{"formula": "HfEr", "sg": "P-6m2", "xc": "revPBE", "total magnetic moment per atom [Bohr magnetons per atom]": 1.21}
{"formula": "MnPTe3", "case": "two-dimensional structure, in-plane εxx = εyy = +1.5%", "xc": "DFT (LDA)", "remark": "doubtful", "strain energy [meV/atom]": 3.699}